Simulation summary

PbS in Cmcm | DFT (LDA) | lowest photon energy hν with α ≥ 10 μm⁻¹: 1.572 eV | optical reflectivity at a wavelength of 589 nm: 47.37 % | n(589 nm): 5.034 | n(193 nm): 0.859 | k (193 nm): 1.914 [lab value: PbS (Fm-3m): refractive index 3.9 (at 589 nm)]
CoNi in P4/nmm | DFT-r2SCAN | net magnetic moment μ: 1.27 μB/atom [lab value: CoNi (Fm-3m): saturation moment per atom 1.2 μB (extrapolated to 0 K and infinite field, magnetic induction)]
LiSnCl3 in Pm | RS-DDH | calculated Eg^dir: 5.421 eV
TiTaFeCo in F-43m | DFT (LDA) (remark: doubtful) | enthalpy of formation: -0.33 eV atom⁻¹
O₆Pb₂WZn in I4/m | DFT-HSE06 | calculated energy band gap: 3.40 eV
CoFe₅ in Amm2 | DFT-HSE06 | calculated energy band gap: 0.00 eV
ordered Ta₀.₅Nb₀.₅N in P3̄m1, +1.5% biaxial strain in (112̄0), no Poisson relaxation | DFT-r2SCAN (remark: doubtful) | average vF: 4.406 10⁵ m/s
C₆H₂B₂Cl₂O₄ in P1̄ | DFT (LDA) (remark: doubtful) | effective mass of electrons: 2.49 m0
CoNi₃Pt₂Si₆ in P4mm | vdW-DF2 | enthalpy of formation: -0.16 eV atom⁻¹
As₂ErPd in P4/nmm | DFT-PBEsol (remark: not the ground state) | enthalpy of formation: -0.88 eV atom⁻¹
Co3Pt in P-6m2 | DFT-PBEsol | mean atomic volume: 11.9 A^3/atom
As₅GaSe₆Te₃ in P3m1, ε_biax = +3% in the (0001) plane | r2SCAN+D3(BJ) | εzz (z normal to the (0001) plane): -3.586 %
ordered In₁.₅Ga₀.₅PBi in Amm2 | DFT-PBEsol | enthalpy of formation: 0.00 eV atom⁻¹
Ge₂O₇Pb₃ in R3̄c | DFT-HSE06 | calculated Eg^dir: 3.362 eV
FeNi₄PdPt₂ in P4̄m2 | DFT-PBEsol | mean atomic volume: 12.3 A^3/atom
LuTl₆Y in P4/mmm | DFT-r2SCAN | enthalpy of formation: -0.24 eV atom⁻¹
CuO₃Sc in Pbcm | DFT-r2SCAN (remark: doubtful) | effective mass of electrons: 3.41 m0
Al₂Ga₃N₆Y in C222 | DFT-r2SCAN (remark: doubtful) | hole effective mass (harmonic mean over directions): 2.106 m0
CuO₂Pb in Cmmm | SevenNet-l3i5 (machine-learned potential) (remark: without LO-TO splitting) | highest optical phonon frequency at Γ: 485 1/cm
PtVMoS6 in Cm, at 4 GPa | DFT (LDA) | calculated energy band gap: 0.00 eV
Sc₂ZnZr in P4/mmm | DFT-PBEsol | mean atomic volume: 20.3 A^3/atom
Pt2Al in Pnma, +1.5% biaxial strain in the (100) plane, other dimensions held | DFT-PBEsol | density of states N(E) averaged over approximately EF ± 0.4 eV: 0.381 states/eV per atom | total energy per atom referenced to zero strain: 10.07 meV per atom | mean in-plane normal stress in the tension-positive convention: 7.221 GPa
Cr₃Ta₄ in I4/mmm | DFT-PBEsol | density of states N(E) averaged over approximately EF ± 0.2 eV: 1.112 states/eV per atom
SrWNiAs2 in I-4m2 | DFT-r2SCAN | lowest zone-centre optic mode frequency (negative when imaginary): 82.29 1/cm